First-principles data

RuCu2Al6 (P-3m1); PBE; lowest Γ-point phonon frequency excluding acoustic modes (imaginary reported as negative) 84.65 cm-1
Zn3Cd2S3Se2 (R3m); Stillinger-Weber (force field); lowest Γ-point phonon frequency excluding acoustic modes (imaginary reported as negative) 46.07 cm-1
GdKOSe (R3m); SevenNet-l3i5 (machine-learned potential); lowest Γ-point phonon frequency excluding acoustic modes (imaginary reported as negative) 81.40 cm-1
Re2SiGe (P2_1); PET-OMAD-S (machine-learned potential); lowest Γ-point phonon frequency excluding acoustic modes (imaginary reported as negative) 90.97 cm-1